Simulation summary

compound, space group, system, theory, remark, static dielectric constant, lab value
rhombohedral SnHfO3, R3m, -3% biaxial strain in the (0001) plane, DFT-r2SCAN, -, 22.1, -
triclinic calcium pyrovanadate, P-1, -1.5% uniaxial strain along [010], DFT-r2SCAN, -, 13.5, -
tetragonal Rb2ZrCl4Br2, I4/mmm, -, DFT-PBEsol, -, 10.6, -
monoclinic SnTiO3, P21/m, -, DFT-PBEsol, -, 27.1, -
rhombohedral tin carbide, R3m, -, DFT-r2SCAN, doubtful, 13.3, -
monoclinic Be2Zn2Te3Se, C2, -, DFT-PBEsol, -, 10.1, -
rhombohedral cadmium sulfide, R3m, -, DFT-r2SCAN, -, 9.0, "CdS (hexagonal, P63mc): static permittivity 8.9 (single crystal)"
tetragonal Rb3KTe2, P-4m2, -, DFT-PBEsol, -, 6.1, -
KYIn2Br6, R3, -, DFT-PBEsol, -, 10.9, -
hexagonal KBrCl2, P63/mmc, -, DFT (LDA), -, 5.6, -
orthorhombic Cs2SiAsP, Ima2, -, DFT-PBEsol, -, 10.7, -
orthorhombic BaSrO4, Cmmm, +0.5% biaxial strain in the (100) plane, DFT-r2SCAN, doubtful: two programs disagree under PBEsol, 19.2, -
rhombohedral Cu3VS3Se, R3m, +0.75% uniaxial strain along [11-20], DFT-r2SCAN, -, 7.4, -
Rb2KTlCl4, P2/m, on the lattice of Rb2KTlBr4, DFT (LDA), -, 12.3, -
triclinic Na2La4Ta2S11O, P1, at 4.5 GPa, DFT-PBEsol, doubtful, 26.3, -
orthorhombic InSbS3, Pnma, -, DFT-r2SCAN, -, 23.6, -